Computed values

formula, space group, case, functional, remark, result
RhAuZn₂, P4/mmm, -, r2SCAN meta-GGA, -, formation energy from the elements -0.4 eV/atom
CsPt2Ag3, P6/mmm, (10-10) surface, DFT (PBE), perhaps lowered by a distortion, surface energy 0.4 J/m2